First-principles data

Q: What does r2SCAN + SOC give for RbIrS2 (R3m)?
A: The valence spin splitting is 14 meV and the conduction spin splitting is 39 meV.

Q: What does r2SCAN + SOC give for SbO(SO$_4$) (#2)?
A: The valence spin splitting is 0.00 meV, the valence spin splitting coefficient α is 0.00 eV Å, the conduction spin splitting is 0.00 meV and the conduction spin splitting coefficient α is 0.00 eV Å.

Task: estimate the r2SCAN + SOC result for ZnSc$_2$F$_8$ (#12).
Answer: valence spin splitting 0.00 meV, valence spin splitting coefficient α 0.00 eV Å, conduction spin splitting 0.00 meV and conduction spin splitting coefficient α 0.00 eV Å

Task: estimate the r2SCAN + SOC result for RbLa2Ti2NbO10 (P4mm).
Answer: valence spin splitting 0.00 meV and conduction spin splitting 0.00 meV

Q: What does r2SCAN + SOC give for Tl2Pd3(P2O7)2 (Imma)?
A: The valence spin splitting is 0.00 meV, the valence spin splitting coefficient α is 0.00 eV Å, the conduction spin splitting is 0.00 meV and the conduction spin splitting coefficient α is 0.00 eV Å.

Q: What does r2SCAN + SOC give for Pb$_2$MgBr$_6$ (#12)?
A: The valence spin splitting is 0.00 meV, the valence spin splitting coefficient α is 0.00 eV Å, the conduction spin splitting is 0.00 meV and the conduction spin splitting coefficient α is 0.00 eV Å.

Task: estimate the r2SCAN + SOC result for Li$_5$AsS$_4$Br$_2$ (#38).
Answer: valence spin splitting 2 meV and conduction spin splitting 0.00 meV

Task: estimate the r2SCAN + SOC result for C$_8$H$_{14}$O$_5$ (#4).
Answer: valence spin splitting 0.00 meV and conduction spin splitting 0.00 meV

Task: estimate the r2SCAN + SOC result for layered double perovskite Cs$_4$Bi$_2$CdCl$_{12}$.
Answer: valence spin splitting 0.00 meV, valence spin splitting coefficient α 0.00 eV Å, conduction spin splitting 0.00 meV and conduction spin splitting coefficient α 0.00 eV Å

Q: What does r2SCAN + SOC give for Sr2TaN3 (Cmc21)?
A: The valence spin splitting is 1 meV, the conduction spin splitting is 0.00 meV and the conduction spin splitting coefficient α is 0.06 eV Å.

Q: What does r2SCAN + SOC give for Cs2Ag2SnTe4 (Fmm2)?
A: The valence spin splitting is 0.00 meV, the valence spin splitting coefficient α is 0.11 eV Å, the conduction spin splitting is 8 meV and the conduction spin splitting coefficient α is 0.19 eV Å.

Q: What does r2SCAN + SOC give for In$_4$Sn$_3$O$_{12}$ (#1)?
A: The valence spin splitting is 1 meV and the conduction spin splitting is 0.00 meV.